DFT results

crystal & case & theory & remark & base-10 logarithm of the uptake rate on Cu(111) relative to Si3N4 at 150 °C \\
\hline
bare Cu(111) versus amorphous Si3N4 with 4.3 NH2 and 4.3 NH per nm² & initial uptake of tetrakis(tert-butoxo)hafnium after the inhibitor aniline (100 Pa; a full layer wherever it stays), p_precursor = 10 Pa & transition-state theory on rev-vdW-DF2//r2SCAN+rVV10 (no better than guessing on published processes) & this method missed its lab check on sticking probabilities; first steps on ideal surfaces, not a film's selectivity; one patch of a glass that a learned potential made; the slab has a lower form; this approach missed its lab check on selectivity; uptake on Cu(111) is rough & -2.0 \\